{"compound": "zinc-blende ZnSe", "space_group": "F-43m", "system": "vacancy on Zn's site, charge -2", "method": "DFT (PBEsol)", "remark": "a lower structure may have been missed; this charge state may not be the stable one", "vacancy–Se distance (4 nearest Se atoms) [Å]": 2.26}